Computed values

acid-promoted hydrolysis of the Si–C linkage in SiF3–CH2CH2SiH3 (model compound for SiC or SiCO) with aqueous H3O⁺, extra explicit waters: 3, etchant: 1 M, mechanism: associative; PBE0-D3(BJ)/SMD//B3LYP-D4 (remark: this method missed its lab check; probably too high, as the hydronium must stay beside the bond); Gibbs free energy of the reactant complex relative to the separated reactants at 25 °C: 36.9 kJ mol⁻¹; free energy ΔG of the reaction intermediate referenced to infinitely separated reactants (adduct, 25 °C): 67.1 kJ mol⁻¹; Gibbs energy of the second transition state relative to the separated reactants (Si-O forms, Si-C breaks and 2 H transfers, 25 °C): 175.3 kJ/mol; Gibbs free energy of the product complex relative to the separated reactants at 25 °C: -33.2 kJ mol⁻¹
2H-stacked MoSe2 (P63/mmc) in which hafnium substitutes for 4.17% of the molybdenum atoms (impurity density 6.7×10²⁰ cm⁻³), layered bulk, neutral dopants in a periodic supercell, undoped r2SCAN+rVV10 lattice parameters, without SOC; r²SCAN on r²SCAN+rVV10 geometries (remark: not checked against measurements; one dopant per cell can't show mixed charge states); number of mobile holes per impurity atom: 2
single W adatom on Cu(111) with Pt in a quarter of its top layer; r²SCAN+rVV10 (remark: the added element's arrangement is assumed); d_TS(ad–Cu), shortest, lowest-barrier hop: 2.32 Å; adatom height at the transition state of the easiest hop, relative to the clean surface's outermost atom: 1.62 Å; Bader charge at the saddle point of the lowest-barrier hop: 0.57 e; adatom spin moment magnitude (Hirshfeld) at the lowest-barrier hopping saddle point: 2.86 μB
the second transition state in the aqueous cleavage of the Ge-F bond of Ge(OH)3-F by HF, 3 further explicit waters, etchant at 1 mol/L, associative path; at this point: Ge-F breaks and H transfer; B3LYP-D4/C-PCM; Ge–F_LG distance (LG: leaving group): 2.563 Å; imaginary-mode frequency ν_i (magnitude): 80 cm⁻¹
2×1-reconstructed clean Ge(001), reaction Si3H8(g) → SiH(SiH3)2* + H* (dissociative adsorption; SiH(SiH3)2 goes to the Sn atom and H to the Ge atom) at the two atoms of one dimer (bare Ge and bare Sn), periodic surface cell, 2.56 nm²; rev-vdW-DF2//r²SCAN+rVV10 (remark: r2SCAN+rVV10 missed its lab check on barriers; a lower path may exist; the saddle covers only part of the step); energy barrier measured from the adsorbed state: 0.58 eV; saddle-point energy relative to the separated reactants: -0.05 eV
surface reaction Hf(CH3)* + H* = Hf* + CH4* on the Hf/N-terminated (100) facet of HfN; harmonic transition-state theory on RPBE//rev-vdW-DF2 (remark: the saddle is only one stage's, and another may be higher; DFT didn't follow the whole path); log10 of the reverse rate constant in s⁻¹ at 300 °C, per site at unit coverages: 11.2
OH-terminated α-cristobalite SiO2(101) bearing 4.9 single Si–OH groups per square nanometer, C atom (in C8H23N4Ta; bonded to 2 H and N) of the adsorbed product of the step O-Ta(NMe2)4* + H → O-Ta(NMe2)3(NMeCH2)* + H2 (earlier: Ta(NMe2)5 binds at O-H and loses NMe2 as HNMe2), adsorption density 0.61 nm⁻²; PBEsol ΔSCF on r²SCAN+rVV10 geometries (remark: not checked against measurements; the product may have lower forms); ΔBE(C 1s) referenced to C with 3 H neighbors and one N neighbor in gaseous Ta(NMe2)5: -0.75 eV
gallium-doped zinc blende ZnO, 12.5% of cation sites, with vacancy compensation on 6.25% of cation sites, zero external stress, random alloy modelled by one Zn39Ga6O48 SQS; PBEsol; unit-cell edge length a: 4.543 Å
Si2CN4 in Aea2, Al_{C}; r²SCAN (remark: the spin is unsure); unpaired-spin count for q = -3: 0.0
c-BAs, Ge_{B}, spin magnetic moments of 0 and 1 μB in charge states +1 and 0, respectively; DD-r²SCAN (remark: such barriers missed their lab check, and real ones can be far lower); classical electron capture barrier at charge +1 from the configuration coordinate diagram: 0.06 eV; E_b (Marcus), electron capture, q = +1: 0.04 eV
amorphous In-Ga-O with In:Ga = 1:5, Ga atom (bonded to 4 O; to 5 O without the defect; 3.40 Å from the defect) at an O vacancy (charge +2; the missing O was bonded to 1 In and 2 Ga; nearest metals In at 1.9 Å, Ga at 2.0 Å, Ga at 2.6 Å, Ga at 2.7 Å and In at 3.3 Å); r²SCAN (remark: not checked against measurements; a learned potential made the glass; includes a lasting rearrangement of the glass; without the cell's charged background, about 0.2 eV higher per unit of positive charge; with the core hole its sign may differ); initial-state Ga 1s core-level binding energy shift relative to the Ga average in the defect-free film: 0.20 eV; Ga 1s binding energy shift without final-state effects, relative to the same atom in the absence of the defect: 0.04 eV
β-Ga2O3, clean (010) surface, ordered monolayer of the amine C4H11N (R-NH2 → RNH2*, R = butyl), coverage 4.37 molecules nm⁻², 3 per surface cell; rev-vdW-DF2 (remark: this kind of calculation missed its lab check; such changes were mostly too negative; includes a rearrangement of the surface); WF shift vs. uncoated substrate (flat-band vacuum-level step): -2.44 eV
Cu3Al in Pmmn, unsupported (001) film with a thickness of 1.34 nm, made, a shorter than b, 12 atomic layers, Al/Cu-terminated on both faces, cut 0.77 Å above the next Cu layer; PBEsol on rescaled r²SCAN geometries (remark: this method missed its lab check on elements' work functions); work function: 4.49 eV
amorphous InGaZnO_x (In/Ga/Zn molar ratio 1/3/2), O atom (bonded to 1 In, 1 Ga and 2 Zn; 2.92 Å from the defect) at an O vacancy holding one H (charge +1; as H on metal; the missing O was bonded to 2 Ga and 1 Zn; nearest metals Ga at 1.8 Å, Ga at 1.9 Å, Zn at 2.2 Å, Ga at 2.9 Å and Zn at 3.4 Å); r²SCAN (remark: such values missed their lab check; a learned potential made the glass); NQCC C_Q for ¹⁷O: -2.76 MHz; quadrupolar asymmetry parameter η_Q: 0.66
CoSi2 in Fm-3m, added Ge atom, having taken the site of one Co, which it pushed off; RPBE + defect scattering theory (remark: not checked against measurements; less reliable, as a host atom has left its site; probably only metastable against splitting into two defects); residual resistivity increase per at.% of defects, dilute limit: 16.6 μΩ cm per at.%
Ta(111)/w-Al0.86B0.14N(0001)/Ta(111) capacitor in short circuit, 8 layers of cations, ordered alloy, minority-cation zigzag chains, bcc Ta electrode at the film's in-plane lattice constant, monodomain; TASK on r²SCAN+rVV10 geometries (remark: the same calculation in r2SCAN+rVV10 missed its lab check; an electrode reconstructed; an interface reacted; includes any change in the interface's bonding); n-type Schottky barrier for P away from the electrode relative to P toward it: 0.37 eV
a Ge vacancy near the interface of GeO2 on Ge(001), 8.4 Å into the Ge from interface 2, at a site bonded to 4 Ge; HSE06 (remark: one site in one model); total spin magnetization in charge state -3: 1 μB; d_min(Ge–Ge) across the vacancy, q = -3: 3.01 Å; largest Hirshfeld atomic magnetic moment, on Ge, in charge state -3: 0.17 μB
CH3O on ruthenium(10-15) with a chd precoverage of 1.2 per nm², 1.69 nm² cell, chd: 1,3-cyclohexadiene; rev-vdW-DF2 (remark: this method missed its lab check on clean surfaces); reaction energy to form it from the gases CH4, H2O and H2: 0.10 eV
H-elimination step cyclo[CH(CH2CH3)CH2CH2CH2CH2]* → cyclo[C(CH2CH3)CH2CH2CH2CH2]* + H* on an Ir(100) slab; RPBE//rev-vdW-DF2 (remark: the reactant is unbound in this method, so this means little); barrier height from the adsorbed reactant to the transition state: 1.04 eV
NiSi(010) surface step SiHN(CH3)2(ad) → SiN(CH3)2(ad) + H(ad) (Ni/Si-terminated, cell edges b < a < c); RPBE//rev-vdW-DF2; barrier height from the adsorbed reactant to the transition state: 0.35 eV
rhombohedral LaAlO3 in R-3c, interstitial Pd; HSE06 (remark: a lower state may be missing; a further charge may be stable; this method missed its lab check); upper limit of the stable charge-state range: 2 e; lowest stable charge state: 0.00 e
Sn at the Σ5 (001) twist grain boundary in bcc Mo, 1.01 solute atoms per nm²; RPBE (remark: the same calculation in r2SCAN missed its lab check); min. E_seg, E(most stable segregation site) − E(most stable site in bulk Mo): -0.72 eV
wurtzite ZnS alloyed with Mg at 33.3% of the cation sites, zero external stress, random alloy modelled by one Zn32Mg16S48 SQS, no domain walls; r²SCAN+rVV10 (remark: not checked against measurements); elastic stiffness coefficient c11 (Voigt notation): 113 GPa; elastic stiffness coefficient c12 (Voigt notation): 58 GPa; elastic stiffness coefficient c13 (Voigt notation): 48 GPa; elastic stiffness coefficient c33 (Voigt notation): 128 GPa; elastic stiffness coefficient c44 (Voigt notation): 24 GPa
SiO2 on Si0.75Ge0.25(110) strained to the silicon lattice, Si dangling bond (backed by three Si, a centre of the Pb family) near the interface, 0.7 Å into the Si0.75Ge0.25 from interface 2, total charge -1, reaction: Si-H → H in one of that atom's back bonds; HISS + transition-state theory with a kT/h prefactor (remark: one path at one site in one model; a carrier stays in the bands, so the reacting atoms have another charge; the same calculation in HSE06 missed its lab check); log10 of the forward rate constant (s⁻¹) from the ZPE-corrected barrier at 125 °C: -14.0; log10 of the forward rate constant (s⁻¹) from the ZPE-corrected barrier at 400 °C: -2.8